LDA gives Be2PN3 in Cmc2_1, No. 36 (+0.75% axial strain in the [001] direction) a theoretical bandgap of 5.04 eV. LAK predicts that Pd4Mo in R-3m, No. 166 (in the Ta4Mo lattice) has a theoretical bandgap of 0.00 eV.